Computed values

Q: What does r²SCAN give for Mg2RhIr (space group No. 225)?
A: The volume-specific absorption cross-section σ_abs/V of a small sphere in H₂O (400–700 nm) is 28 μm²/μm³ and the volume-specific absorption cross-section σ_abs/V of a small sphere in H₂O (700–1350 nm) is 3.8 μm²/μm³.

Task: estimate the r²SCAN result for Sc3Ag4Sn4 (space group No. 71).
Answer: volume-specific absorption cross-section σ_abs/V of a small sphere in H₂O (400–700 nm) 13 μm²/μm³ and volume-specific absorption cross-section σ_abs/V of a small sphere in H₂O (700–1350 nm) 4.3 μm²/μm³

Task: estimate the r²SCAN result for Er3Os4Ge13 (space group No. 223).
Answer: formation energy from the elements -0.33 eV per atom

Q: What does r²SCAN+rVV10 give for Cs2CeSe2Cl2 (space group No. 139)?
A: The ΔE(VB1–VB2) is 1.22 eV.

Q: What does r²SCAN give for RbNa2GaO3 (space group No. 63)?
A: The absolute value of the nuclear quadrupole coupling constant of sodium is 2.40 MHz, the frequency of the uppermost Na NQR line is 1.25 MHz, the V_zz at the Ga nucleus is -8.57 ×10²¹ V/m², the asymmetry parameter η of the Ga EFG tensor is 0.18, the absolute value of the nuclear quadrupole coupling constant of gallium is 35.4 MHz and the frequency of the uppermost Ga NQR line is 17.8 MHz.

Task: estimate the r²SCAN result for Sr2RhAu (space group Amm2).
Answer: formation energy from the elements -0.49 eV per atom

Q: What does r²SCAN give for Ca3In2Ge3 (space group No. 63)?
A: The mean Ca Bader volume is 15.5 Å3, the mean In Bader volume is 27.1 Å3 and the mean Ge Bader volume is 32.5 Å3.

Task: estimate the r²SCAN result for Ca5Cu2Zn (space group No. 140).
Answer: mean Ca Bader volume 18.0 Å3, mean Cu Bader volume 36.6 Å3 and mean Zn Bader volume 58.5 Å3

Q: What does r²SCAN give for Sr2InRuO6 (space group No. 14)?
A: The average Bader charge of Sr is 1.63 e, the average Bader charge of In is 1.99 e, the average Bader charge of Ru is 2.14 e and the average Bader charge of O is -1.23 e.

Task: estimate the r²SCAN+U result for Nb2WO7F (space group No. 65).
Answer: Drude plasma frequency 2.91 eV, Fermi velocity v_F (rms) 4.75 ×10⁵ m/s, product of electrical resistivity ρ and carrier mean free path λ 31.6 ×10⁻¹⁶ Ω m², smallest principal plasma frequency 0.71 eV, maximum plasma frequency 4.91 eV and best-axis ρλ 11.8 ×10⁻¹⁶ Ω m²

Q: What does r²SCAN give for Hf3Ti2Sn3 (space group No. 193)?
A: The reflectivity (450 nm) is 44 %, the reflectivity (550 nm) is 57 %, the reflectivity (633 nm) is 54 % and the reflectivity (650 nm) is 53 %.

Task: estimate the r²SCAN+rVV10 result for Ba2ScCl7 (space group No. 4).
Answer: mean Ba Bader volume 26.6 Å3, mean Sc Bader volume 9.5 Å3 and mean Cl Bader volume 30.3 Å3

Q: What does r²SCAN+rVV10 give for C20H13BrClN3O (space group No. 2)?
A: The mean atomic volume is 10.6 Å³/atom.

Task: estimate the r²SCAN+U result for Lu2CuO4 (space group No. 139).
Answer: largest sphere-integrated spin magnetic moment 0.57 Bohr magnetons

Q: What does r²SCAN give for Ag2AlBS4 (space group No. 82)?
A: The C16 is 0.0 GPa.

Q: What does r²SCAN give for NaRhUSe3 (space group Cmcm)?
A: The per-atom electron population of the occupied Rh(4d) states is 8.1, the DOS-weighted average of E − E_F over occupied Rh 4d states is -2.45 eV, the per-atom electron population of the occupied U(6d) states is 2.7, the per-atom electron population of the occupied U(5f) states is 2.9, the DOS-weighted average of E − E_F over occupied U 5f states is -0.92 eV and the per-atom electron population of the occupied Se(4p) states is 4.4.

Q: What does r²SCAN shifted to the HSE06 gap give for Na5Hf2F13 (space group No. 12)?
A: The refractive index n (λ → ∞) is 1.43, the optical dielectric constant is 2.04, the refractive index at 589 nm is 1.44, the birefringence Δn at long wavelengths is 0.009, the birefringence (λ = 589 nm) is 0.010 and the Abbe number is 95.

Q: What does r²SCAN give for AgAu6Ga (space group No. 123)?
A: The Ag 4d projected DOS at the Fermi level (states/eV per Ag atom) is 0.036, the Au 5d projected DOS at the Fermi level (states/eV per Au atom) is 0.12, the Ga 4s projected DOS at the Fermi level (states/eV per Ga atom) is 0.17 and the Ga 4p projected DOS at the Fermi level (states/eV per Ga atom) is 0.49.

Q: What does r²SCAN+U give for CeCd2MnO6 (space group No. 14)?
A: The average Bader charge of Ce is 2.36 e, the average Bader charge of Cd is 1.30 e, the average Bader charge of Mn is 2.04 e and the average Bader charge of O is -1.17 e.

Q: What does r²SCAN give for LaMg8Zn4 (space group I4/mmm)?
A: The ρλ along the worst axis is 25.5 ×10⁻¹⁶ Ω m².

Q: What does r²SCAN+rVV10 give for C30H30Er2N2O16 (space group No. 2)?
A: The shortest H–O bond length is 0.98 angstrom, the shortest H–C bond length is 1.08 angstrom, the shortest C–O bond length is 1.25 angstrom, the shortest N–C bond length is 1.32 angstrom, the shortest C–C distance is 1.38 angstrom and the shortest Er–O bond length is 2.29 angstrom.

Task: estimate the r²SCAN result for Sc3Zr2Cu3 (space group No. 71).
Answer: mean Sc Bader volume 12.1 Å3, mean Zr Bader volume 22.7 Å3 and mean Cu Bader volume 22.6 Å3

Q: What does r²SCAN give for La2Cu3InSn4 (space group No. 115)?
A: The average Bader charge of La is 1.49 e, the average Bader charge of Cu is -0.37 e, the average Bader charge of In is 0.04 e and the average Bader charge of Sn is -0.47 e.

Q: What does r²SCAN give for La2PdPtSi4 (space group No. 38)?
A: The density of states at the Fermi level with spin-orbit coupling is 0.36 per eV per atom.

Q: What does r²SCAN give for the 119Sn Mössbauer spectrum of BaAgAu4Sn2 (space group No. 166)?
A: The isomeric shift of Sn referred to CaSnO3 or SnO2 is 2.22 mm/s and the nuclear quadrupole splitting of Sn is 0.03 mm/s.

Q: What does r²SCAN+rVV10 give for Ge2SbSe3 (space group P21/m)?
A: The bare intraband plasma frequency ħω_p is 1.89 eV, the minimum principal-axis bare plasma energy ħω_p,min is 0.79 eV, the energy of the lowest-lying plasmon is 0.70 eV, the photon-energy span of the clear window above the plasmon is 0.00 eV, the percentage of solar radiation absorbed by an opaque slab is 61 % and the visible transmittance T_vis at a film thickness of 10 nm is 32 %.

Task: estimate the HSE result for C8H12Cl2N2O2 (space group No. 2).
Answer: computed E_g^dir 5.11 eV and computed band gap including spin-orbit coupling 5.11 eV

Task: estimate the r²SCAN+rVV10 result for RbAg2Br3 (space group No. 63).
Answer: average Bader charge of Rb 0.87 e, average Bader charge of Ag 0.42 e and average Bader charge of Br -0.57 e

Q: What does r²SCAN give for ZrTi5 (space group C2/c)?
A: The C44 is 54.0 GPa, the C55 is 70.6 GPa, the C66 is 49.7 GPa, the C15 is -23.1 GPa, the C25 is -3.9 GPa and the C35 is -13.9 GPa.

Task: estimate the r²SCAN+U result for FeAs2O7 (space group No. 5).
Answer: formation energy from the elements -1.27 eV per atom

Task: estimate the r²SCAN result for LaMg4In15 (space group No. 123).
Answer: mean atomic volume 24.8 Å³/atom

Task: estimate the r²SCAN result for Sc3SbPO (space group P21/m).
Answer: mean atomic volume 20.7 Å³/atom